First-principles data

Formula; Case; Theory; Remark; Result
Sn on the Si site at the (112)[1-10] symmetric tilt grain boundary in C11b MoSi2; 0.82 nm² per solute atom; DFT-r2SCAN; not checked against measurements; "Rice-Wang change in the work of separation per solute atom (negative if embrittling) (solute at its most stable site on either fracture surface) -1.37 eV; change in the work of separation per area (solute at its most stable site on either fracture surface) -0.27 J/m²; free-surface segregation energy from a substitutional site in bulk MoSi2 (negative if bound) (solute at its most stable site on either fracture surface) -2.18 eV"
P replacing Al at the coincidence interface between NiAl(110) and Ru(0001); solute coverage 1 atom per 0.93 nm², 8:15 coincidence cell, 30° rotation, Ru strained -0.2% and -2.2%; DFT-PBEsol; "the same calculation in r2SCAN missed its lab check; an idealized interface, with no sites tried inside the Ru; the conductor would break within itself first"; Rice-Wang change in the work of separation per solute atom (negative if embrittling) (solute on the Ru fracture surface) 0.24 eV
hydrogen segregated at the Cu(111)∥Ru(0001) coincidence interface; solute coverage 1 atom per 0.72 nm², 13:12 coincidence cell, 16.1° rotation, Ru strained -2.7% and -2.7%; DFT-r2SCAN; "this method missed its lab check; an idealized interface, with no sites tried inside the Ru; the conductor would break within itself first"; "Rice-Wang change in the work of separation per solute atom (negative if embrittling) (solute on the Cu fracture surface) -0.42 eV; change in the work of separation per area (solute on the Cu fracture surface) -0.09 J/m²"
Ni at the fcc Cu Σ5 (310)[001] symmetric tilt GB; 0.81 nm² per solute atom; DFT-PBEsol; only its sign in r2SCAN was checked against measurements; Rice-Wang change in the work of separation per solute atom (negative if embrittling) (solute at its most stable site on either fracture surface) -0.01 eV
interstitial F at the metastable form of the coincidence interface of C54 TiSi2(001) with N-terminated wurtzite AlN(000-1); 1 solute per 0.79 nm², 4:9 surface-cell coincidence, twist 0.1°, AlN strain 2.5% and 1.9%, axes set so that a < b < c; DFT-r2SCAN; "this method missed its lab check; an idealized interface, with no sites tried inside the AlN; the clean interface may be only metastable; a lower, rearranged form on a fracture surface isn't counted; the conductor would break within itself first; includes a transfer of charge that parted faces wouldn't have"; "Rice-Wang change in the work of separation per solute atom (negative if embrittling) (solute on the AlN fracture surface) 1.51 eV; change in the work of separation per area (solute on the AlN fracture surface) 0.31 J/m²"
Zn at the [1-100](11-22) STGB in hcp Ru (tilt axis [1-100], boundary plane (11-22)); 0.95 nm² per solute atom; RPBE; only its sign in r2SCAN was checked against measurements; Rice-Wang change in the work of separation per solute atom (negative if embrittling) (solute at its most stable site on either fracture surface) -1.18 eV
interstitial O at the coincidence interface of NiAl(110) with bcc Ta(110); solute coverage 1 atom per 0.70 nm², 2:3 coincidence cell, 0° rotation, Ta strained 0.1% and 0.1%; DFT-PBEsol; "the same calculation in r2SCAN missed its lab check; an idealized interface, with no sites tried inside the Ta; the conductor would break within itself first"; Rice-Wang change in the work of separation per solute atom (negative if embrittling) (solute on the NiAl fracture surface) 1.18 eV
Ag at the Σ5 (001) twist GB in bcc Mo; 0.99 nm² per solute atom; RPBE; only its sign in r2SCAN was checked against measurements; Rice-Wang change in the work of separation per solute atom (negative if embrittling) (solute at its most stable site on either fracture surface) -1.72 eV
Ni at the fcc Rh Σ5 (210)[001] symmetric tilt GB; 0.81 nm² per solute atom; RPBE; only its sign in r2SCAN was checked against measurements; Rice-Wang change in the work of separation per solute atom (negative if embrittling) (solute left where the cleavage finds it) 0.15 eV
As on the Si site at the (112)[1-10] symmetric tilt grain boundary in C11b WSi2; 0.82 nm² per solute atom; DFT-r2SCAN; not checked against measurements; "Rice-Wang change in the work of separation per solute atom (negative if embrittling) (solute at its most stable site on either fracture surface) -1.24 eV; change in the work of separation per area (solute at its most stable site on either fracture surface) -0.24 J/m²; free-surface segregation energy from a substitutional site in bulk WSi2 (negative if bound) (solute at its most stable site on either fracture surface) -2.04 eV"
P at an Al site of the [1-10] Σ9 (221) symmetric tilt grain boundary in NiAl with the CsCl structure; 0.74 nm² per solute atom; DFT-r2SCAN; "not checked against measurements; the cut leaves faces that lie above the crystal's plain ones"; "Rice-Wang change in the work of separation per solute atom (negative if embrittling) (solute at its most stable site on either fracture surface) -1.21 eV; change in the work of separation per area (solute at its most stable site on either fracture surface) -0.26 J/m²; free-surface segregation energy from a substitutional site in bulk NiAl (negative if bound) (solute at its most stable site on either fracture surface) -2.24 eV"
interstitial H at the Σ3 (111)[1-10] symmetric tilt grain boundary in CsCl-type RuAl; one solute atom per 0.62 nm²; DFT-PBEsol; "not checked against measurements; the fracture surfaces are metastable"; Rice-Wang change in the work of separation per solute atom (negative if embrittling) (solute at its most stable site on either fracture surface) -1.11 eV